| Compound | Symmetry | Case | Functional | Surface energy σ [J m-2] |
|---|---|---|---|---|
| ordered Mg0.5Cd0.5Se | I-42d, no. 122 | (102) slab | r2SCAN+rVV10 | 0.56 |
| Zr3Cd3N | Fd-3m | (211) surface | r2SCAN+rVV10 | 1.75 |